yttrium niobium selenide (YNbSe4) (P-6m2, No. 187) by LDA (VWN) -> calculated band gap 0.00 eV